{"formula": "clean copper (111) surface", "case": "reaction Hf(NMe2)4 → C8H23HfN4* + H* (by C-H scission; Hf(NMe2)4 = tetrakis(dimethylamido)hafnium) at a full inhibitor layer of iodoethane (bound by EtI → C2H5* + I*; 2.7 per nm²), 1.48 nm² cell, gas at 10 Pa", "xc": "transition-state theory on rev-vdW-DF2//r2SCAN+rVV10", "remark": "not checked against measurements; the inhibitors move aside, over an unknown barrier; with estimated vibrations", "Arrhenius activation energy at 250 °C, relative to the adsorbed state [eV]": 0.90, "log10 of the first-order rate constant for reaction of the adsorbed species, in s⁻¹, at 250 °C": 1.2, "base-10 logarithm of the reactive sticking coefficient, 250 °C": -12.9}
{"formula": "clean cobalt (0001) surface", "case": "reaction MoCl5 → MoCl4* + Cl* at a full inhibitor layer of (dimethylamino)trimethylsilane (bound by SiMe3(NMe2) → SiC5H14N* + ½ H2; 2.0 per nm²), 1.47 nm² cell, gas at 10 Pa", "xc": "transition-state theory on optB88-vdW//r2SCAN+rVV10", "remark": "not checked against measurements; an unconfirmed saddle; the inhibitors move aside, over an unknown barrier; with estimated vibrations", "Arrhenius activation energy at 400 °C, relative to the adsorbed state [eV]": 0.31, "log10 of the first-order rate constant for reaction of the adsorbed species, in s⁻¹, at 400 °C": 10.9, "log10 of the rate constant of the reverse reaction in s⁻¹ at 400 °C": 12.6, "log10 of the site-normalized forward reaction rate in s⁻¹ at 400 °C, treating the reaction as irreversible": 4.1}
{"formula": "Si(100)-(2×1), with one H on each dimer atom", "case": "reaction [C4H9O3P]H* + Hf(NMe2)4 → [C4H9O3P]Hf(NMe2)3* + HNMe2 (Hf(NMe2)4 = tetrakis(dimethylamido)hafnium) at a full inhibitor layer of butylphosphonic acid (bound by BuPO3H2 + H* → PC4H10O3* + H2; 5.1 per nm²), less one molecule per cell,, 1.18 nm² cell, gas at 10 Pa", "xc": "transition-state theory on optB88-vdW//r2SCAN+rVV10", "remark": "not checked against measurements; with estimated vibrations", "Arrhenius activation energy at 250 °C, relative to the adsorbed state [eV]": 1.33, "log10 of the first-order rate constant for reaction of the adsorbed species, in s⁻¹, at 250 °C": -3.7, "log10 of the rate constant of the reverse reaction in s⁻¹ at 250 °C": 6.5, "base-10 logarithm of the reactive sticking coefficient, 250 °C": -14.5}
{"formula": "bare Mo(110)", "case": "reaction Mo(CO)6 → Mo(CO)5* + CO* at a full inhibitor layer of (dimethylamino)trimethylsilane (bound by SiMe3(NMe2) → SiC5H14N* + ½ H2; 2.0 per nm²), 1.54 nm² cell, gas at 10 Pa", "xc": "transition-state theory on rev-vdW-DF2//r2SCAN+rVV10", "remark": "not checked against measurements; from a constrained structure, not a true saddle; its electronic state is in doubt; the inhibitors move aside, over an unknown barrier; the rate leaves out the wait in a deeper state, so may be far too fast; the top may be a constrained point on the way into the layer; with estimated vibrations", "Arrhenius activation energy at 250 °C, relative to the adsorbed state [eV]": 0.74, "log10 of the first-order rate constant for reaction of the adsorbed species, in s⁻¹, at 250 °C": 3.6}
{"formula": "non-crystalline SiO2 with 4.1 surface OH groups per square nanometer", "case": "reaction O-H* + Hf(OiPr)4 → O-Hf(OiPr)3* + iPrOH (Hf(OiPr)4 = tetraisopropoxohafnium) at a full inhibitor layer of (dimethylamino)trimethylsilane (bound by SiMe3(NMe2) + H* → SiC3H9* + C2H7N; 2.8 per nm²), 1.45 nm² cell, gas at 10 Pa", "xc": "transition-state theory on ωB97M-V//r2SCAN+rVV10", "remark": "not checked against measurements; one patch of a glass that a learned potential made; the slab has a lower form; with estimated vibrations", "Arrhenius activation energy at 250 °C, relative to the adsorbed state [eV]": 1.01, "log10 of the first-order rate constant for reaction of the adsorbed species, in s⁻¹, at 250 °C": -0.1, "log10 of the rate constant of the reverse reaction in s⁻¹ at 250 °C": 9.0, "base-10 logarithm of the reactive sticking coefficient, 250 °C": -12.0}
{"formula": "amorphous Al2O3 with 7.2 OH per nm²", "case": "reaction [C5H7O2]* + Mo(CO)6 → [C5H7O2]Mo(CO)5* + CO at a full inhibitor layer of acetylacetone (enol) (bound by Hacac + OH* → C5H7O2* + H2O; 3.6 per nm²), 1.11 nm² cell, gas at 10 Pa", "xc": "transition-state theory on ωB97M-V//r2SCAN+rVV10", "remark": "not checked against measurements; one patch of a glass that a learned potential made; the slab has a lower form; with estimated vibrations", "Arrhenius activation energy at 250 °C, relative to the adsorbed state [eV]": 1.22, "log10 of the first-order rate constant for reaction of the adsorbed species, in s⁻¹, at 250 °C": 1.2, "log10 of the rate constant of the reverse reaction in s⁻¹ at 250 °C": 8.7, "base-10 logarithm of the reactive sticking coefficient, 250 °C": -11.3}
{"formula": "clean tungsten (110) surface", "case": "reaction Ru(tmm)(CO)3 → Ru(tmm)(CO)2* + CO* (Ru(tmm)(CO)3 = tricarbonyl(trimethylenemethane)ruthenium) at a full inhibitor layer of trimethoxy(propyl)silane (bound by Si(nPr)(OMe)3 → SiC5H13O2* + CH2O* + ½ H2; 2.0 per nm²), 1.48 nm² cell, gas at 10 Pa", "xc": "transition-state theory on rev-vdW-DF2//r2SCAN+rVV10", "remark": "not checked against measurements; from a constrained structure, not a true saddle; other bonds change too; the inhibitors move aside, over an unknown barrier; the top may be a constrained point on the way into the layer; with estimated vibrations", "Arrhenius activation energy at 250 °C, relative to the adsorbed state [eV]": 1.82, "log10 of the first-order rate constant for reaction of the adsorbed species, in s⁻¹, at 250 °C": -7.2, "log10 of the site-normalized forward reaction rate in s⁻¹ at 250 °C, treating the reaction as irreversible": -16.1}
{"formula": "clean ruthenium (0001) surface", "case": "reaction Hf(NEtMe)4 → C12H31HfN4* + H* (by C-H scission; Hf(NEtMe)4 = tetrakis(ethylmethylamido)hafnium) at a full inhibitor layer of bis(dimethylamino)dimethylsilane (bound by SiMe2(NMe2)2 → SiC6H17N2* + ½ H2; 1.9 per nm²), less one molecule per cell,, 1.57 nm² cell, gas at 10 Pa", "xc": "transition-state theory on r2SCAN+rVV10", "remark": "not checked against measurements; with estimated vibrations", "Arrhenius activation energy at 250 °C, relative to the adsorbed state [eV]": 0.62, "log10(ν / s⁻¹) of the reaction out of the adsorbed state at 250 °C": 9.7, "log10 of the first-order rate constant for reaction of the adsorbed species, in s⁻¹, at 250 °C": 3.7, "log10 of the rate constant of the reverse reaction in s⁻¹ at 250 °C": 4.8, "base-10 logarithm of the reactive sticking coefficient, 250 °C": -4.1}
{"formula": "amorphous Si3N4 with 4.3 NH2 and 4.3 NH per nm²", "case": "reaction NMe3 → C3H9N* (in which the surface's N-Si bond parts; NMe3 = trimethylamine), 1.16 nm² cell, gas at 10 Pa", "xc": "transition-state theory on r2SCAN+rVV10", "remark": "this method missed its lab check on sticking probabilities; its edge-sharing tetrahedra may be unusually reactive; one patch of a glass that a learned potential made; the slab has a lower form", "Arrhenius activation energy at 250 °C, relative to the adsorbed state [eV]": 1.27, "log10(ν / s⁻¹) of the reaction out of the adsorbed state at 250 °C": 11.2, "log10 of the first-order rate constant for reaction of the adsorbed species, in s⁻¹, at 250 °C": -1.0, "log10 of the site-normalized forward reaction rate in s⁻¹ at 250 °C, treating the reaction as irreversible": -8.0}
{"formula": "bare TiN(100) surface", "case": "reaction MoCl5 → MoCl4* + Cl*, 1.16 nm² cell, gas at 10 Pa", "xc": "transition-state theory on optB88-vdW//r2SCAN+rVV10", "remark": "r2SCAN+rVV10 missed its lab check on sticking probabilities", "Arrhenius activation energy at 250 °C, relative to the adsorbed state [eV]": 0.83, "log10 of the first-order rate constant for reaction of the adsorbed species, in s⁻¹, at 250 °C": 4.8, "log10 of the rate constant of the reverse reaction in s⁻¹ at 250 °C": 1.9, "log10 of the site-normalized forward reaction rate in s⁻¹ at 250 °C, treating the reaction as irreversible": 4.1}
{"formula": "non-crystalline HfO2 with 6.7 surface OH groups per square nanometer", "case": "reaction aniline → aniline* (which only swaps a proton with the surface), 1.19 nm² cell, gas at 10 Pa", "xc": "transition-state theory on HSE06-D3(BJ)//r2SCAN+rVV10", "remark": "r2SCAN+rVV10 missed its lab check on sticking probabilities; one patch of a glass that a learned potential made; the saddle may be that of another motion; the step only swaps a proton, and leaves the molecule whole; with estimated vibrations", "Arrhenius activation energy at 250 °C, relative to the adsorbed state [eV]": 1.12, "log10 of the first-order rate constant for reaction of the adsorbed species, in s⁻¹, at 250 °C": 2.3, "log10 of the site-normalized forward reaction rate in s⁻¹ at 250 °C, treating the reaction as irreversible": 1.9}
{"formula": "hydroxylated monoclinic ZrO2(-111), with 4.5 bridging OH per nm²", "case": "reaction O-H* + MoCp2H2 → O-MoH2(C5H5)* + CpH (MoCp2H2 = bis(cyclopentadienyl)dihydridomolybdenum), 1.33 nm² cell, gas at 10 Pa", "xc": "transition-state theory on optB88-vdW//r2SCAN+rVV10", "remark": "r2SCAN+rVV10 missed its lab check on sticking probabilities; includes a rearrangement of the surface", "Arrhenius activation energy at 250 °C, relative to the adsorbed state [eV]": 1.40, "log10 of the first-order rate constant for reaction of the adsorbed species, in s⁻¹, at 250 °C": -0.8}
{"formula": "Cu native-oxide surrogate, Cu2O(100) with 5.6 bridging OH per square nanometer", "case": "reaction [C2H3O2]* + Ru(tmm)(CO)3 → [C2H3O2]Ru(tmm)(CO)2* + CO (Ru(tmm)(CO)3 = tricarbonyl(trimethylenemethane)ruthenium) at a full inhibitor layer of acetic acid (bound by AcOH + OH* → C2H3O2* + H2O; 5.6 per nm²), less one molecule per cell,, 1.43 nm² cell, gas at 10 Pa", "xc": "transition-state theory on r2SCAN+rVV10", "remark": "not checked against measurements; an unconfirmed saddle; with estimated vibrations", "Arrhenius activation energy at 250 °C, relative to the adsorbed state [eV]": 2.02, "log10(ν / s⁻¹) of the reaction out of the adsorbed state at 250 °C": 12.4, "log10 of the first-order rate constant for reaction of the adsorbed species, in s⁻¹, at 250 °C": -7.1, "log10 of the rate constant of the reverse reaction in s⁻¹ at 250 °C": 7.7, "base-10 logarithm of the reactive sticking coefficient, 250 °C": -18.9}
{"formula": "non-crystalline Ta2O5 with 4.7 surface OH groups per square nanometer", "case": "reaction O-H* + Hf(MeCp)2Me2 → O-Hf(MeCp)2Me* + CH4 (Hf(MeCp)2Me2 = dimethylbis(methylcyclopentadienyl)hafnium), 1.27 nm² cell, gas at 10 Pa", "xc": "transition-state theory on ωB97M-V//r2SCAN+rVV10", "remark": "r2SCAN+rVV10 missed its lab check on sticking probabilities; one patch of a glass that a learned potential made; the saddle covers only part of the step; the slab has a lower form", "Arrhenius activation energy at 250 °C, relative to the adsorbed state [eV]": 0.44, "log10 of the first-order rate constant for reaction of the adsorbed species, in s⁻¹, at 250 °C": 7.9, "log10 of the rate constant of the reverse reaction in s⁻¹ at 250 °C": -11.1, "base-10 logarithm of the reactive sticking coefficient, 250 °C": 0.0}